DFT results

* Zr6RuBi2 (#157), Ti_Zr center (13-fold site), substituted fraction x = 1/18: PET-OMAD-S (machine-learned potential) ΔE_sub 0.54 eV
* ordered Mg0.5Cd0.25Zn0.25Se(11-20) (#156), 4.2 Å slab: r2SCAN+D3(BJ)-ATM conduction band minimum below the vacuum level 3.22 eV
* CaMgCu(100) (#57), 11.4 Å slab: HSEsol theoretical energy gap 0.00 eV
* Pb3SnSe4 (#31), Sn_Se^{0} center (site 2 of 3), 32-atom cell, chemical potentials of the pure elements: DFT-HSE06 (remark: doubtful: it includes the strain energy of another functional's geometry) E_f 2.66 eV
* delafossite CuAlO2 (R-3m), P substituting for Cu, 1 in 13: DFT-r2SCAN theoretical largest E_g near the Fermi energy 1.265 eV, theoretical HOMO-LUMO energy gap ΔE_HL 0.428 eV
* cubic perovskite thallium manganese chloride (#221): DD-PBE0 theoretical largest E_g near the Fermi energy 5.409 eV, theoretical HOMO-LUMO energy gap ΔE_HL 5.409 eV, largest local magnetic moment (spin contribution) 4.566 Bohr magnetons; vs experiment: TlMnCl3 (phase not stated): ordered moment 4.7 μB (for Mn, 4.2 K, neutron diffraction)
* Y2Ge2Bi (#127), V_Y^{0} center, 30-atom supercell: DFT-r2SCAN mean outward relaxation of the nearest neighbours around the defect 0.004 Å, largest displacement magnitude among host-lattice atoms 0.060 Å
* NbW(111) (#227), 11.1 Å slab: PBEsol+SOC workfunction 3.62 eV